First-principles data

NbPtB (#63) by r2SCAN => absorptive part ε_2 of the interband dielectric function averaged from 800 to 2500 nm 35
Hf6WSb2 (P-62m) by r2SCAN => absorptive part ε_2 of the interband dielectric function averaged from 800 to 2500 nm 41
Ca₂NiCuN (#123) by r2SCAN => absorptive part ε_2 of the interband dielectric function averaged from 800 to 2500 nm 19
Ca2NbIr3 (P63/mmc) by r2SCAN => absorptive part ε_2 of the interband dielectric function averaged from 800 to 2500 nm 33